Simulation summary

LDA gives arsenic on the phosphorus site (As_{P}) (next to 4 In) in AlIn2N2P (Pm) (site fraction 1/4) (remark: doubtful: it includes the strain energy of another functional's geometry) a substitution energy of 0.53 eV.
rVV10 gives selenium on the polonium site (Se_{Po}) in Bi2Pb2S3Po2 (P-3m1) (site fraction 1/8) a substitution energy of -0.43 eV.